Computed values

Formula, Symmetry, System, Functional, Remark, Result, lab value
Co₄B₃, C2/c, -, PET-OMat-S (machine-learned potential), -, lowest zone-center optical phonon frequency (negative if imaginary) 111.2 cm-1, -
TiSiC₂, P3m1, -, GGA-PBE, -, lowest zone-center optical phonon frequency (negative if imaginary) 89.94 cm-1, -
HgCdSTe, R3m, "(0001) biaxial strain, ε = -3%", Stillinger-Weber (force field), -, lowest zone-center optical phonon frequency (negative if imaginary) 55.67 cm-1, -
trigonal tellurium, -, "(0001) biaxial strain, ε = +1.6%", rev-vdW-DF2, -, lowest zone-center optical phonon frequency (negative if imaginary) 82.24 cm-1, -
L21 Zn₂AgAu, -, -, GGA-PBE, -, lowest zone-center optical phonon frequency (negative if imaginary) 104.5 cm-1, -
bismuth(III) telluride (Bi₂Te₃), -, "nanosheet, biaxial strain ε∥ = +0.75%", r²SCAN, -, lowest zone-center optical phonon frequency (negative if imaginary) 35.61 cm-1, -
tin(IV) nitride (Sn₃N₄), P31c, -, GGA-PBEsol, -, lowest zone-center optical phonon frequency (negative if imaginary) 58.15 cm-1, -
InAl3Sb4, R3m, -, GGA-PBE, -, lowest zone-center optical phonon frequency (negative if imaginary) 32.86 cm-1, -
NiCu₂Co, P3m1, -, PET-OMat-S (machine-learned potential), -, lowest zone-center optical phonon frequency (negative if imaginary) 82.31 cm-1, -
tetragonal zircon BiVO4, I41/amd, at 9 GPa, GGA-PBEsol, -, "lowest zone-center optical phonon frequency (negative if imaginary) -76.40 cm-1; orientationally averaged electronic relative permittivity εr,∞ 6.091; mean long-wavelength refractive index 2.468; birefringence Δn (ne − no) 0.380", "BiVO4 (phase not stated) at ambient pressure: refractive index = 2.45 (at 670 nm, mean index)"
SiSn, P6₃mc, -, WC, -, lowest zone-center optical phonon frequency (negative if imaginary) 43.45 cm-1, -
KRbCl₂, P4/mmm, uniaxially strained by -0.8% along [001], GGA-PBE, -, "lowest zone-center optical phonon frequency (negative if imaginary) 28.90 cm-1; orientationally averaged electronic relative permittivity εr,∞ 2.579; mean long-wavelength refractive index 1.606; birefringence Δn (ne − no) 0.000", -
HfGe2Si3N8, C2, -, GGA-PBEsol, -, "lowest zone-center optical phonon frequency (negative if imaginary) 106.8 cm-1; orientationally averaged electronic relative permittivity εr,∞ 5.828; mean long-wavelength refractive index 2.414", -
Li2CoNiO4, P-3m1, -, SevenNet-0 (machine-learned potential), -, lowest zone-center optical phonon frequency (negative if imaginary) -86.89 cm-1, -
Ni₈PdFe₂Mn, Pmmm, -, MACE-MPA-0 (machine-learned potential), -, lowest zone-center optical phonon frequency (negative if imaginary) 103.1 cm-1, -
K₂Ge₂PSb, P3m1, -, GGA-PBE, -, lowest zone-center optical phonon frequency (negative if imaginary) 37.62 cm-1, -
lead indium tantalate (Pb₂InTaO₆), I4/m, -, MACE-MPA-0 (machine-learned potential), -, lowest zone-center optical phonon frequency (negative if imaginary) -79.38 cm-1, -
Mo₂WNbS₈, Imm2, -, GFN1-xTB (tight binding), doubtful: it relaxed to a cell whose proportions differ from the given one's by over 8%, lowest zone-center optical phonon frequency (negative if imaginary) 19.67 cm-1, -
BaHfSb2, I4/mmm, -, PET-OMat-S (machine-learned potential), -, lowest zone-center optical phonon frequency (negative if imaginary) -97.47 cm-1, -
Nb₂CaSr₃O₉, P3̄m1, -, MACE-MPA-0+D3(BJ) (machine-learned potential), -, lowest zone-center optical phonon frequency (negative if imaginary) -168.5 cm-1, -
AlGaIn₂S₆, P6̄m2, -, SevenNet-l3i5 (machine-learned potential), -, lowest zone-center optical phonon frequency (negative if imaginary) -96.36 cm-1, -
Hf₂SrBaO₆, Imm2, -, GGA-PBE, -, "lowest zone-center optical phonon frequency (negative if imaginary) 29.50 cm-1; orientationally averaged electronic relative permittivity εr,∞ 4.505; mean long-wavelength refractive index 2.123", -
Mg2Cd2HgSe5, P3m1, -, PET-MAD-S 1.6 (machine-learned potential), -, lowest zone-center optical phonon frequency (negative if imaginary) 14.83 cm-1, -
C, -, "sheet, +1% uniaxial strain in its plane, at right angles to a shortest lattice vector", GGA-PBE, -, lowest zone-center optical phonon frequency (negative if imaginary) 866.1 cm-1, -